Relaxed structures from a DFT study of O on N's site next to O on N's site in BN (P63/mmc); at the measured lattice

They can include metastable forms, forms that only their symmetry keeps from distorting, and reference structures, such as a clean host or a free molecule. Many lattices were held, and may come from another functional. Learned potentials proposed many of the starting structures, and made any amorphous part.

A supercell with the defect (48 B, 46 N and 2 O atoms, charge -1, net moment 1 μB), relaxed in r2SCAN:
96
Lattice="7.512 0 6.661 -7.512 0 6.661 0 -8.6741 -6.661" pbc="T T T"
B -0.79 -8.607 -5.252
B 0.143 -7.348 -4.849
N 1.443 -7.966 -4.674
B 3.739 -7.929 -1.756
B -1.27 -7.933 -1.65
B 1.234 -7.931 -1.65
N 2.488 -7.208 -1.665
B -2.523 -5.766 -1.651
B 2.485 -5.764 -1.672
N -1.271 -5.041 -1.661
N 1.233 -5.04 -1.653
B 1.231 -3.595 -1.669
N -0.019 -2.873 -1.706
B -3.776 -7.931 -1.638
N -2.523 -7.209 -1.634
N -0.016 -7.208 -1.618
B -0.019 -5.766 -1.647
O 5.641 -8.261 0.565
B 4.929 -7.379 1.393
N 5.03 -5.896 1.494
N 0.046 -1.268 1.542
N -1.21 -7.957 1.622
B -2.438 -7.218 1.648
B 3.793 -5.123 1.606
N 3.789 -3.666 1.619
N 1.248 -3.553 1.634
B 2.543 -2.907 1.649
B -0.011 -2.73 1.607
N -3.655 -7.964 1.692
N 1.239 -7.963 1.74
B 0.016 -7.21 1.667
N -4.954 -5.797 1.739
N -2.459 -5.758 1.654
N 2.506 -5.788 1.683
N 0.013 -5.746 1.655
B -6.242 -5.122 1.716
B -3.728 -5.065 1.686
B -1.228 -4.992 1.654
B 1.262 -5.015 1.659
N -3.765 -3.626 1.706
N -1.255 -3.521 1.676
N 2.589 -1.47 1.713
B -4.889 -7.24 1.82
B 2.488 -7.244 1.786
B -2.546 -2.868 1.799
B 1.365 -0.712 1.762
N 3.703 -8.004 1.866
O -2.66 -1.516 2.026
N -2.53 -7.202 4.81
B -1.281 -7.934 4.892
N -0.023 -7.21 4.931
B -2.525 -5.766 4.903
N -1.271 -5.04 4.941
B 4.993 -1.423 4.895
N 3.738 -0.703 4.921
B 1.225 -7.931 4.981
N 2.482 -7.209 5.021
B -0.022 -5.768 4.958
B 2.483 -5.765 5.009
N -3.776 -5.038 4.961
N 1.232 -5.041 4.992
N 3.737 -5.041 5.005
B -3.776 -3.595 4.994
B -1.271 -3.597 4.982
B 1.232 -3.596 4.995
B 3.737 -3.595 4.984
B 6.241 -3.596 4.967
N -5.027 -2.871 5.003
N -2.522 -2.872 5
N -0.018 -2.872 4.999
N 2.486 -2.872 4.993
N 4.989 -2.872 4.954
B -5.03 -1.424 5.007
B -2.521 -1.425 5.017
B -0.02 -1.425 5.011
B 2.487 -1.424 4.977
N -3.776 -0.704 5.026
N -1.27 -0.705 5.032
N 1.235 -0.704 5.016
B -1.219 -5.173 8.241
N -1.233 -3.696 8.259
N 1.251 -3.668 8.342
B -2.47 -2.947 8.268
B 0.002 -2.948 8.302
N -2.455 -1.488 8.285
N 0.003 -1.488 8.302
B -3.683 -0.742 8.344
B -1.224 -0.743 8.287
N 0.041 -5.874 8.369
B 2.482 -2.93 8.383
N 2.458 -1.485 8.426
B 1.23 -0.743 8.374
B 3.695 -0.776 8.544
N -1.268 -0.709 11.476
B -0.024 -1.425 11.578
N 1.232 -0.703 11.629

A supercell with the defect (48 B, 46 N and 2 O atoms, charge -1, net moment 1 μB), relaxed in HSE06:
96
Lattice="7.512 0 6.661 -7.512 0 6.661 0 -8.6741 -6.661" pbc="T T T"
B -0.778 -8.606 -5.242
B 0.151 -7.346 -4.846
N 1.45 -7.964 -4.683
B 3.738 -7.931 -1.751
B -1.27 -7.935 -1.664
B 1.233 -7.934 -1.659
N 2.487 -7.21 -1.67
B -2.524 -5.769 -1.658
B -0.02 -5.769 -1.653
B 2.484 -5.766 -1.675
N -1.272 -5.044 -1.663
N 1.233 -5.043 -1.656
B 1.231 -3.598 -1.669
N -0.02 -2.876 -1.701
B -3.777 -7.933 -1.648
N -2.524 -7.212 -1.646
N -0.017 -7.211 -1.629
O 5.652 -8.251 0.586
B 4.925 -7.373 1.393
N 5.028 -5.893 1.505
N 0.05 -1.265 1.548
N -1.209 -7.956 1.63
B 3.792 -5.121 1.612
N 3.789 -3.664 1.626
N 1.248 -3.55 1.638
B -0.01 -2.727 1.609
N -3.651 -7.963 1.695
N 1.237 -7.96 1.736
B -2.436 -7.215 1.654
B 0.015 -7.207 1.67
N -4.953 -5.794 1.738
N -2.458 -5.755 1.658
N 2.504 -5.785 1.682
N 0.013 -5.743 1.657
B -6.241 -5.12 1.717
B -3.728 -5.063 1.687
B -1.228 -4.989 1.656
B 1.262 -5.012 1.66
N -3.766 -3.625 1.702
N -1.255 -3.518 1.674
B 2.544 -2.905 1.652
N 2.592 -1.469 1.713
N 3.697 -8.002 1.847
B -4.884 -7.237 1.816
B 2.484 -7.242 1.777
B -2.549 -2.867 1.787
B 1.369 -0.71 1.76
O -2.668 -1.516 1.993
N -2.531 -7.204 4.827
B -1.281 -7.937 4.912
N -0.024 -7.213 4.942
B -2.526 -5.768 4.911
N -1.272 -5.043 4.947
B 4.993 -1.426 4.906
N 3.738 -0.706 4.927
B 1.225 -7.934 4.983
N 2.482 -7.212 5.014
B -0.023 -5.771 4.964
B 2.482 -5.767 5.005
N -3.776 -5.041 4.962
N 1.232 -5.044 4.992
N 3.736 -5.044 5.002
B -3.776 -3.597 4.991
B -1.271 -3.599 4.981
B 1.232 -3.598 4.993
B 3.737 -3.598 4.984
B 6.24 -3.599 4.97
N -5.028 -2.874 5
N -2.523 -2.875 4.995
N -0.019 -2.875 4.996
N 2.485 -2.875 4.991
N 4.989 -2.875 4.958
B -5.031 -1.427 5.003
B -2.521 -1.427 5.009
B -0.02 -1.427 5.004
B 2.486 -1.427 4.976
N -3.776 -0.706 5.017
N -1.271 -0.707 5.022
N 1.234 -0.707 5.009
B -1.218 -5.172 8.25
N -1.233 -3.695 8.268
N 1.25 -3.666 8.343
B -2.469 -2.946 8.277
B 0.001 -2.947 8.308
N -2.454 -1.487 8.293
N 0.001 -1.487 8.308
B -3.681 -0.74 8.348
B -1.224 -0.741 8.296
N 0.043 -5.872 8.372
B 2.48 -2.929 8.379
N 2.455 -1.484 8.415
B 1.227 -0.741 8.371
B 3.69 -0.775 8.522
N -1.269 -0.712 11.495
B -0.024 -1.428 11.588
N 1.232 -0.706 11.631

A supercell with the defect (48 B, 46 N and 2 O atoms, charge -1, net moment 1 μB), relaxed in PBEsol:
96
Lattice="7.512 0 6.661 -7.512 0 6.661 0 -8.6741 -6.661" pbc="T T T"
B -0.792 -8.621 -5.262
B 0.134 -7.342 -4.834
N 1.435 -7.961 -4.661
B 3.733 -7.931 -1.766
B -1.276 -7.935 -1.653
B 1.229 -7.934 -1.66
N 2.482 -7.21 -1.676
B -2.529 -5.769 -1.652
B 2.479 -5.766 -1.677
N -1.277 -5.044 -1.662
N 1.228 -5.043 -1.654
B 1.226 -3.597 -1.669
N -0.025 -2.876 -1.709
B -3.782 -7.933 -1.638
N -2.529 -7.212 -1.635
N -0.022 -7.211 -1.626
B -0.025 -5.768 -1.649
O 5.663 -8.265 0.53
B 4.956 -7.377 1.382
N 5.039 -5.893 1.475
N 0.042 -1.264 1.537
N -1.204 -7.954 1.626
B 3.802 -5.121 1.589
N 3.794 -3.663 1.606
N 1.251 -3.549 1.624
B 2.548 -2.905 1.641
B -0.006 -2.73 1.599
N -3.655 -7.96 1.706
N 1.249 -7.958 1.748
B -2.434 -7.214 1.658
B 0.024 -7.205 1.672
N -2.454 -5.755 1.666
N 2.514 -5.784 1.671
N 0.02 -5.743 1.655
B -6.238 -5.118 1.733
B -3.722 -5.06 1.703
B -1.222 -4.989 1.658
B 1.27 -5.012 1.651
N -3.757 -3.621 1.723
N -1.248 -3.52 1.676
N 2.589 -1.466 1.715
B -4.889 -7.235 1.84
B 2.501 -7.24 1.781
N -4.951 -5.793 1.761
B -2.536 -2.863 1.806
B 1.363 -0.71 1.768
N 3.721 -7.999 1.851
O -2.638 -1.504 2.02
N -2.536 -7.204 4.811
B -1.288 -7.938 4.908
N -0.029 -7.213 4.943
B -2.531 -5.768 4.904
N -1.277 -5.043 4.945
N 4.984 -2.875 4.942
B 4.988 -1.426 4.882
N 3.733 -0.705 4.908
B 1.219 -7.934 4.984
N 2.476 -7.212 5.021
B -0.028 -5.771 4.964
B 2.477 -5.767 5.01
N -3.781 -5.04 4.96
N 1.227 -5.044 4.994
N 3.732 -5.044 5.004
B -3.781 -3.597 4.995
B -1.276 -3.599 4.986
B 1.227 -3.598 4.995
B 3.732 -3.598 4.978
B 6.235 -3.599 4.961
N -5.033 -2.874 5.005
N -2.528 -2.874 5.003
N -0.023 -2.875 5.001
N 2.481 -2.875 4.987
B -5.036 -1.427 5.008
B -2.527 -1.427 5.021
B -0.025 -1.428 5.012
B 2.482 -1.427 4.967
N -3.781 -0.706 5.028
N -1.276 -0.707 5.032
N 1.229 -0.706 5.009
B -1.215 -5.166 8.233
N -1.228 -3.691 8.252
B -2.465 -2.942 8.26
B 0.007 -2.942 8.306
N -2.451 -1.484 8.284
N 0.01 -1.484 8.308
B -1.218 -0.738 8.29
N 0.042 -5.874 8.378
N 1.256 -3.665 8.355
B 2.489 -2.926 8.401
N 2.468 -1.48 8.442
B -3.681 -0.738 8.351
B 1.238 -0.738 8.385
B 3.708 -0.77 8.546
N -1.273 -0.713 11.471
B -0.029 -1.428 11.574
N 1.227 -0.706 11.63

A supercell with the defect (48 B, 46 N and 2 O atoms, charge -1, net moment 1 μB), relaxed in RPBE:
96
Lattice="7.512 0 6.661 -7.512 0 6.661 0 -8.6741 -6.661" pbc="T T T"
B -0.803 -8.611 -5.259
B 0.127 -7.342 -4.839
N 1.431 -7.959 -4.65
B 3.736 -7.931 -1.768
B -1.274 -7.936 -1.651
N 2.486 -7.211 -1.659
B -2.527 -5.769 -1.652
B 2.482 -5.767 -1.667
N -1.274 -5.044 -1.665
B 1.228 -3.598 -1.663
N -0.022 -2.877 -1.71
B -3.78 -7.934 -1.625
B 1.232 -7.934 -1.645
N -2.527 -7.212 -1.633
N -0.019 -7.212 -1.621
B -0.022 -5.769 -1.647
N 1.23 -5.043 -1.647
O 5.64 -8.272 0.532
B 4.961 -7.385 1.418
N 5.039 -5.894 1.495
N 0.036 -1.261 1.542
N -1.206 -7.952 1.601
B -2.437 -7.213 1.629
N -2.456 -5.753 1.636
N 0.019 -5.742 1.646
B 3.802 -5.121 1.606
B -1.223 -4.988 1.641
N 3.792 -3.662 1.615
N 1.249 -3.548 1.631
B 2.546 -2.903 1.646
B -0.009 -2.727 1.603
N -3.659 -7.959 1.68
N 1.25 -7.957 1.744
B 0.024 -7.205 1.657
N -4.954 -5.791 1.733
N 2.513 -5.784 1.688
B -6.24 -5.117 1.715
B -3.724 -5.059 1.672
B 1.269 -5.011 1.656
N -3.758 -3.618 1.697
N -1.25 -3.518 1.672
N 2.585 -1.464 1.714
B -4.894 -7.234 1.823
B 2.504 -7.241 1.801
B -2.537 -2.862 1.81
B 1.357 -0.707 1.771
N 3.724 -7.999 1.905
O -2.638 -1.508 2.075
N -2.534 -7.204 4.782
B -1.285 -7.938 4.876
N -0.027 -7.213 4.928
B -2.529 -5.769 4.892
N -1.275 -5.043 4.936
N 4.986 -2.875 4.945
B 4.99 -1.427 4.877
N 3.735 -0.706 4.911
B 1.222 -7.934 4.989
N 2.478 -7.212 5.039
B -0.026 -5.771 4.957
B 2.479 -5.768 5.02
N -3.779 -5.041 4.962
N 1.229 -5.045 4.999
N 3.734 -5.044 5.01
B -3.779 -3.598 5.004
B -1.274 -3.6 4.985
B 1.229 -3.599 5.001
B 3.735 -3.598 4.985
B 6.237 -3.599 4.96
N -5.031 -2.874 5.017
N -2.525 -2.876 5.011
N -0.021 -2.875 5.002
N 2.483 -2.875 4.999
B -5.034 -1.427 5.024
B -2.525 -1.428 5.03
B -0.023 -1.428 5.017
B 2.485 -1.427 4.98
N -3.779 -0.707 5.048
N -1.273 -0.707 5.033
N 1.232 -0.707 5.025
B -1.218 -5.165 8.238
N -1.23 -3.689 8.249
N 1.255 -3.663 8.335
B -2.467 -2.941 8.258
B 0.006 -2.941 8.292
N -2.454 -1.482 8.27
N 0.009 -1.482 8.288
B -3.684 -0.736 8.336
B -1.22 -0.737 8.27
N 0.04 -5.872 8.373
B 2.488 -2.924 8.38
N 2.47 -1.479 8.432
B 1.239 -0.737 8.371
B 3.708 -0.771 8.578
N -1.271 -0.714 11.447
B -0.027 -1.428 11.568
N 1.228 -0.706 11.637
